Simulation summary

crystal, case, theory, remark, result
amorphous SiO2 with 4.1 OH per nm², "reaction CoCp(CO)2 → Co(C5H5)(CO)* + CO (CoCp(CO)2 = dicarbonyl(cyclopentadienyl)cobalt) at a full inhibitor layer of acetic acid (bound by AcOH + OH* → C2H3O2* + H2O; 3.4 per nm²), 1.45 nm² cell", rev-vdW-DF2//r²SCAN+rVV10, "not checked against measurements; from a constrained structure, not a true saddle; one patch of a glass that a learned potential made; the slab has a lower form", "transition-state energy relative to the separated reactants 1.89 eV; activation barrier relative to the adsorbed state 2.45 eV; ΔE_TS, inhibited minus uninhibited surface, each at its best site 0.48 eV"
clean TiN(100), "bis(acetylacetonato)dioxomolybdenum adsorbed on a full inhibitor layer of aniline (bound by aniline → C6H6N* + ½ H2; 4.5 per nm²), less one molecule per cell,, lateral cell area: 1.78 nm²", transition-state theory on optB88-vdW//r²SCAN+rVV10, not checked against measurements; it binds more strongly between the inhibitors; its electronic state is in doubt; rates may be too high at low temperature; with estimated vibrations, activation energy of non-dissociative desorption at 250 °C (Arrhenius) 1.01 eV; log10 of the first-order rate constant for molecular desorption in s⁻¹ at 150 °C 6.5; log10 of the first-order rate constant for molecular desorption in s⁻¹ at 250 °C 8.8; log10 of the first-order rate constant for molecular desorption in s⁻¹ at 350 °C 10.4
pristine W(110), "reaction Ta(NMe2)5 → Ta(NMe2)4* + NMe2* (Ta(NMe2)5 = pentakis(dimethylamido)tantalum) at a full inhibitor layer of butanethiol (bound by BuSH → C4H9S* + ½ H2; 6.1 per nm²), 10 Pa gas pressure, 1.48 nm² cell", transition-state theory on rev-vdW-DF2//r²SCAN+rVV10, "not checked against measurements; a surface atom is drawn up, over an unknown barrier; from a constrained structure, not a true saddle; its electronic state is in doubt; with estimated vibrations", "lg(k/s⁻¹) for the reaction starting from the adsorbed state, 250 °C -94.6"
aminated monoclinic HfO2(001) surface with 3.8 NH2 and 3.8 OH groups per nm² (all in bridging sites), "reaction O-H* + MoO2Cl2 → O-MoO2Cl* + HCl, 10 Pa gas pressure, 1.06 nm² cell", transition-state theory on HSE06-D3(BJ)//r²SCAN+rVV10, r2SCAN+rVV10 missed its lab check on sticking probabilities; a lower path may exist; the adsorbed product is no minimum; the products lie above the transition state; the saddle may be that of another motion; the slab has a lower form; with estimated vibrations, "log10 of the net rate per site in s⁻¹ at 150 °C, ignoring competing reactions -2.8; log10 of the net rate per site in s⁻¹ at 250 °C, ignoring competing reactions 0.2; log10 of the net rate per site in s⁻¹ at 350 °C, ignoring competing reactions 2.3; log10 of the net rate per site in s⁻¹ at 450 °C, ignoring competing reactions 3.5"
pristine Ru(0001), "reaction Ru(tmm)(CO)3 → C7H5O3Ru* + H* (by C-H scission; Ru(tmm)(CO)3 = tricarbonyl(trimethylenemethane)ruthenium) at a full inhibitor layer of 1,3-dimethylimidazol-2-ylidene (bound by IMe → C5H7N2* + ½ H2; 3.8 per nm²), less one molecule per cell,, 10 Pa gas pressure, 1.57 nm² cell", transition-state theory on r²SCAN+rVV10, not checked against measurements; the top may be a constrained point on the way into the layer; with estimated vibrations, "Arrhenius activation energy for reaction from the adsorbed state (250 °C) 0.49 eV; lg(k/s⁻¹) for the reaction starting from the adsorbed state, 250 °C 7.7; log k_b (base 10, backward reaction, s⁻¹) at 250 °C 5.1; log10 of the reaction probability at 250 °C -2.6"
bare Cu(111), "reaction [C4H9S]* + AlHMe2 → Me* + [C4H9S]AlHMe (AlHMe2 = hydridodimethylaluminium) at a full inhibitor layer of butanethiol (bound by BuSH → C4H9S* + ½ H2; 6.1 per nm²), 1.48 nm² cell, gas at 10 Pa", transition-state theory on r²SCAN+rVV10, "not checked against measurements; from a constrained structure, not a true saddle; the top may be a constrained point on the way into the layer; with estimated vibrations", "log10 of the net rate per site in s⁻¹ at 150 °C, ignoring competing reactions -17.7; log10 of the net rate per site in s⁻¹ at 250 °C, ignoring competing reactions -14.1; log10 of the net rate per site in s⁻¹ at 350 °C, ignoring competing reactions -11.6"